r2SCAN meta-GGA predicts that CaPdAl3 [P21/m] has a mean Bader charge (Ca) of 1.32 e, a mean Bader charge (Pd) of -3.30 e and a mean Bader charge (Al) of 0.66 e.
r2SCAN meta-GGA gives Y3Mg3Rh2Al [P-62m] a mean Bader charge (Y) of 1.54 e, a mean Bader charge (Mg) of 1.37 e, a mean Bader charge (Rh) of -2.85 e and a mean Bader charge (Al) of -3.02 e.
r2SCAN meta-GGA predicts that Zr3BSe2 [Fddd] has a mean Bader charge (Zr) of 1.61 e, a mean Bader charge (B) of -2.16 e and a mean Bader charge (Se) of -1.33 e.
r2SCAN meta-GGA predicts that winstanleyite (TiTe3O8) has a mean Bader charge (Ti) of 2.42 e, a mean Bader charge (Te) of 2.45 e and a mean Bader charge (O) of -1.22 e.
r2SCAN meta-GGA gives Ca2Pd2Al [Immm] a mean Bader charge (Ca) of 1.36 e, a mean Bader charge (Pd) of -1.83 e and a mean Bader charge (Al) of 0.94 e.
r2SCAN meta-GGA predicts that La2RhIrIn4 [Amm2] has a mean Bader charge (La) of 1.41 e, a mean Bader charge (Rh) of -1.20 e, a mean Bader charge (Ir) of -1.56 e and a mean Bader charge (In) of -0.01 e.
r2SCAN meta-GGA predicts that Ba4ErRu3O12 [Cm] has a mean Bader charge (Ba) of 1.62 e, a mean Bader charge (Er) of 2.16 e, a mean Bader charge (Ru) of 1.84 e and a mean Bader charge (O) of -1.18 e.
r2SCAN meta-GGA gives Nb6Cr5Al [Immm] a mean Bader charge (Nb) of 0.32 e, a mean Bader charge (Cr) of -0.36 e and a mean Bader charge (Al) of -0.13 e.
r2SCAN meta-GGA gives SrCa6La [C2/m] a mean Bader charge (Sr) of 0.81 e, a mean Bader charge (Ca) of 0.34 e and a mean Bader charge (La) of -2.88 e.
r2SCAN+rVV10 predicts that Rb2NbSBr5 [I4mm] has a mean Bader charge (Rb) of 0.87 e, a mean Bader charge (Nb) of 2.09 e, a mean Bader charge (S) of -0.75 e and a mean Bader charge (Br) of -0.61 e.
r2SCAN meta-GGA gives SmRhIn [P-62m] a mean Bader charge (Sm) of 1.47 e, a mean Bader charge (Rh) of -1.41 e and a mean Bader charge (In) of -0.06 e.
r2SCAN meta-GGA predicts that Sr3PdGa3 [C2/m] has a mean Bader charge (Sr) of 1.30 e, a mean Bader charge (Pd) of -1.20 e and a mean Bader charge (Ga) of -0.90 e.
r2SCAN meta-GGA predicts that HfCu4Zn8 [I4/mmm] has a mean Bader charge (Hf) of 1.57 e, a mean Bader charge (Cu) of -0.31 e and a mean Bader charge (Zn) of -0.04 e.
r2SCAN+U predicts that MgMn2F6 [P42/mnm] has a mean Bader charge (Mg) of 1.80 e, a mean Bader charge (Mn) of 1.66 e and a mean Bader charge (F) of -0.85 e.
r2SCAN+rVV10 predicts that C7H11N3O3 [P-1] has a mean Bader charge (C) of 0.60 e, a mean Bader charge (H) of 0.34 e, a mean Bader charge (O) of -1.29 e and a mean Bader charge (N) of -1.34 e.
r2SCAN meta-GGA gives BiMgRh2O6 [R3] a mean Bader charge (Bi) of 2.09 e, a mean Bader charge (Mg) of 1.76 e, a mean Bader charge (Rh) of 1.41 e and a mean Bader charge (O) of -1.11 e.
r2SCAN meta-GGA predicts that Y2ZrZn6 [P6/mmm] has a mean Bader charge (Y) of 1.61 e, a mean Bader charge (Zr) of 1.39 e and a mean Bader charge (Zn) of -0.77 e.
r2SCAN meta-GGA gives Ba4Pd2Zn [Cm] a mean Bader charge (Ba) of 0.99 e, a mean Bader charge (Pd) of -1.46 e and a mean Bader charge (Zn) of -1.05 e.
r2SCAN meta-GGA gives Sr12Pd6Bi [Im-3] a mean Bader charge (Sr) of 1.15 e, a mean Bader charge (Pd) of -1.77 e and a mean Bader charge (Bi) of -2.26 e.
r2SCAN meta-GGA predicts that TiNiPtAl [F-43m] has a mean Bader charge (Ti) of 1.53 e, a mean Bader charge (Ni) of -0.78 e, a mean Bader charge (Pt) of -2.57 e and a mean Bader charge (Al) of 1.82 e.
r2SCAN+rVV10 predicts that C14H17NO [P-1] has a mean Bader charge (C) of 0.03 e, a mean Bader charge (H) of 0.06 e, a mean Bader charge (O) of -0.79 e and a mean Bader charge (N) of -0.69 e.
r2SCAN meta-GGA gives Pd4Cu4Au3 [Immm] a mean Bader charge (Pd) of -0.12 e, a mean Bader charge (Cu) of 0.28 e and a mean Bader charge (Au) of -0.22 e.
r2SCAN meta-GGA gives BaMg2(PO4)2 [R-3] a mean Bader charge (Ba) of 1.71 e, a mean Bader charge (Mg) of 1.77 e, a mean Bader charge (P) of 3.87 e and a mean Bader charge (O) of -1.62 e.
r2SCAN+U gives Na2NiV2O4F6·2H2O [P21/c] a mean Bader charge (Na) of 0.91 e, a mean Bader charge (Ni) of 1.45 e, a mean Bader charge (V) of 2.40 e, a mean Bader charge (O) of -1.02 e, a mean Bader charge (H) of 0.64 e and a mean Bader charge (F) of -0.75 e.
r2SCAN+rVV10 gives Cs2ZnSn3Se8 [P212121] a mean Bader charge (Cs) of 0.82 e, a mean Bader charge (Zn) of 0.79 e, a mean Bader charge (Sn) of 1.26 e and a mean Bader charge (Se) of -0.78 e.
r2SCAN meta-GGA gives La3Au4Zn7 [C2/m] a mean Bader charge (La) of 1.56 e, a mean Bader charge (Au) of -1.21 e and a mean Bader charge (Zn) of 0.02 e.
r2SCAN+rVV10 gives Ag2MnP2S6 [C2/c] a mean Bader charge (Ag) of 0.43 e, a mean Bader charge (Mn) of 1.28 e, a mean Bader charge (P) of 1.24 e and a mean Bader charge (S) of -0.77 e.
r2SCAN+rVV10 predicts that K2HgPdBr6 [P21/c] has a mean Bader charge (K) of 0.86 e, a mean Bader charge (Hg) of 0.66 e, a mean Bader charge (Pd) of 0.51 e and a mean Bader charge (Br) of -0.48 e.
r2SCAN meta-GGA gives Tl2Cu2SnS4 [Ibam] a mean Bader charge (Tl) of 0.64 e, a mean Bader charge (Cu) of 0.49 e, a mean Bader charge (Sn) of 1.55 e and a mean Bader charge (S) of -0.95 e.
r2SCAN+rVV10 predicts that Tl2LaCeS4 [P2/m] has a mean Bader charge (Tl) of 0.60 e, a mean Bader charge (La) of 1.90 e, a mean Bader charge (Ce) of 1.87 e and a mean Bader charge (S) of -1.24 e.
r2SCAN+rVV10 predicts that C10H12FNO3 [P21] has a mean Bader charge (C) of 0.29 e, a mean Bader charge (H) of 0.22 e, a mean Bader charge (O) of -1.25 e, a mean Bader charge (N) of -1.16 e and a mean Bader charge (F) of -0.69 e.
r2SCAN meta-GGA predicts that Ca3Rh6Ge5 [Pmmn] has a mean Bader charge (Ca) of 1.41 e, a mean Bader charge (Rh) of -0.69 e and a mean Bader charge (Ge) of -0.02 e.